Calculated properties

compound  space group  case  functional  remark  result
ZnSe  -  lithium at the zinc position  r2SCAN with HSE06 band edges  this method missed its lab check  maximum stable charge state 0.00 e; lowest thermodynamically stable charge state -1 e
beta-Ga2O3  C2/m  Ge on Ga's site, on the 4i site with 4 O neighbours at a mean 1.85 Å  r2SCAN with HSE06 band edges  this method missed its lab check  maximum stable charge state 1 e; lowest thermodynamically stable charge state 0.00 e
ZrSiO4  I41/amd  La on Si's site  DD-RSH-CAM  this method missed its lab check  maximum stable charge state 3 e; lowest thermodynamically stable charge state -1 e
B-Nb2O5  C2/c  ruthenium at the niobium position  DD-RSH-CAM  a charge may not be stable  maximum stable charge state 3 e
argutite (GeO2)  -  interstitial sodium atom  DD-RSH-CAM  a lower state may be missing; this method missed its lab check  maximum stable charge state 1 e; lowest thermodynamically stable charge state 0.00 e
wurtzite ZnO  P63mc  Rh on Zn's site  DD-RSH-CAM  a further charge may be stable  maximum stable charge state 3 e; lowest thermodynamically stable charge state 0.00 e
HfZrO4  Cmmm  silicon at the oxygen position, 4g site, 1 × Hf + 2 × Zr at avg. 2.10 Å  DD-RSH-CAM  a further charge may be stable  maximum stable charge state 6 e; lowest thermodynamically stable charge state -4 e
α-Al2O3  -  chlorine at the oxygen position  DD-RSH-CAM  a lower state may be missing; a further charge may be stable; this method missed its lab check  maximum stable charge state 1 e; lowest thermodynamically stable charge state -1 e
Al7BN8  Cm  Ta on B's site, an ordered alloy  DD-RSH-CAM  a further charge may be stable  maximum stable charge state 2 e
HfO2  Pca21  P on Hf's site  HSE  this method missed its lab check  maximum stable charge state 1 e; lowest thermodynamically stable charge state -1 e
2H-MoS2  P63/mmc  Ba on Mo's site  HSE  a further charge may be stable  maximum stable charge state 0.00 e
cuprite Cu2O  -  interstitial chromium atom  HSE  a lower state may be missing; the guest may have taken a host atom's site; a further charge may be stable; this method missed its lab check  maximum stable charge state 2 e